* gaseous RuHCl4I: ωB97X-V (remark: spin-contaminated; a species has a lower, rearranged form) dipole moment 2.23 D
* gaseous WCl5(NHtBu), name: (tert-butylamido)pentachlorotungsten: ωB97M-V without VV10//ωB97X-D3(BJ) dipole moment 5.42 D
* gaseous Ti(N(CH3)2)3I: ωB97X-D3(BJ) dipole moment 4.32 D
* gaseous Cr(C6H7N)(CO)3 (C6H7N has SMILES Nc1ccccc1), from the crystal with space group P-1, 2 formula units per primitive cell: rev-vdW-DF2 dipole moment 6.10 D, lowest harmonic wavenumber 23 cm-1, mean Cr-C bond length 2.094 Å
* gaseous Co(CO)2(NO)(PMe3), name: dicarbonyl(nitrosyl)(trimethylphosphine)cobalt: ωB97M-V without VV10//ωB97X-D3(BJ) (remark: spin-contaminated) dipole moment 4.81 D
* gaseous Mo(OH)3Cl2: ωB97X-D3(BJ) dipole moment 2.22 D
* gaseous ScCl2(NHtBu), name: (tert-butylamido)dichloroscandium: ωB97M-V without VV10//ωB97X-D3(BJ) dipole moment 3.50 D
* gaseous ZrC16H34N4Si2, the monomer of Zr2(C12H22N2Si2)2(NMe2)4, from the crystal with space group C2/c, 2 formula units per primitive cell: rev-vdW-DF2 dipole moment 1.73 D
* gaseous RuO2(GeH3O)(OH): ωB97X-D3(BJ) dipole moment 2.88 D
* gaseous Al(C2H5)(NH2)2: ωB97X-D3(BJ) dipole moment 0.53 D
* gaseous Fe(C13H21)(P5) (C13H21 has SMILES CC(C)(C)c1cc[c-](C(C)(C)C)c1), from the crystal with space group Pca21, 4 formula units per primitive cell, an ordered model of a disordered crystal: rev-vdW-DF2 dipole moment 4.14 D, mean Fe-P bond length 2.373 Å, mean Fe-C bond length 2.087 Å
* gaseous Pd(NH2)(acac), name: (acetylacetonato)(amido)palladium: ωB97M-V without VV10//ωB97X-D3(BJ) dipole moment 2.83 D
* gaseous Ti(N(CH3)2)(CH3)Cp2: ωB97X-D3(BJ) dipole moment 1.05 D
* gaseous Sc(CH3)2Br: ωB97X-D3(BJ) dipole moment 2.09 D
* gaseous Mo(HCOO)I3: ωB97X-D3(BJ) dipole moment 2.40 D
* gaseous Cr(C13H19)2 (C13H19 has SMILES C=C(C)[CH-]C1=CCC2CC1C2(C)C), from the crystal with space group P212121, 8 formula units per primitive cell: rev-vdW-DF2 dipole moment 0.56 D, mean Cr-C bond length 2.186 Å
* gaseous Mo(cyclo[C(CH2)CHCHCHCHCH])(PhMe): ωB97X-D3(BJ) dipole moment 2.68 D